1. (10$\bar{1}$) triclinic SnHg$_3$Mg$_8$Se$_{12}$ surface (P1): r2SCAN meta-GGA surface energy 0.30 J/m²
2. (010) monoclinic Cs$_2$SiB$_4$O$_9$ surface (C2): r2SCAN meta-GGA (remark: may be polar) surface energy 0.79 J/m²
3. (101) tetragonal BeHg$_3$Se$_4$ surface (I$\bar{4}$2m): r2SCAN+rVV10 surface energy 0.43 J/m²
4. (310) half-Heusler BiPtLa surface (F$\bar{4}$3m): r2SCAN+rVV10 surface energy 1.15 J/m²
5. TaV5C4 (C2/m), (11-2) surface: r2SCAN meta-GGA surface energy 2.06 J/m²
6. HfZr3 (P63/mmc), (20-21) surface: r2SCAN meta-GGA surface energy 1.80 J/m²
7. (110) monoclinic Pt$_3$Ge surface (C2/m): r2SCAN meta-GGA surface energy 1.34 J/m²
8. (001) orthorhombic Sm$_2$BaO$_4$ surface (Pnma): r2SCAN meta-GGA surface energy 0.84 J/m²
9. kermesite (Sb2OS2) (P-1), (30-2) surface: r2SCAN+D4 surface energy 0.27 J/m²
10. (01$\bar{1}$2) dolomite-type MnSnB$_2$O$_6$ surface: r2SCAN+U surface energy 0.96 J/m²
11. (105) tetragonal AlGa$_2$Ti$_4$Ge$_5$ surface (I$\bar{4}$m2): r2SCAN meta-GGA surface energy 1.51 J/m²
12. (001) tetragonal ZnTa$_4$B surface (P4/nbm): r2SCAN meta-GGA surface energy 2.64 J/m²